Computed values

With optB86b-vdW, we obtain for a bilayer of WSSe (S-W-Se from the bottom) on MoSe2 midway between AbA BcB and AbA CaC stacking (sites lettered from the bottom, anions in capitals, strained to a common lattice) (remark: not checked against measurements; sensitive to the choice of valence shells) a stacking energy relative to AbA BcB of 19.01 meV per unit cell and an interlayer distance between facing atomic planes of 3.219 Å.